First-principles data

CdKSbBr5Cl [P1] by HSE06 hybrid DFT (remark: doubtful: it includes the strain energy of another functional's geometry) => mixing enthalpy with respect to P312 KCdSbCl6 and P312 KCdSbBr6 0.335 meV atom⁻¹
CdKSbBrCl5 [P1] by HSE06 hybrid DFT (remark: doubtful: it includes the strain energy of another functional's geometry) => mixing enthalpy with respect to P312 KCdSbCl6 and P312 KCdSbBr6 0.428 meV atom⁻¹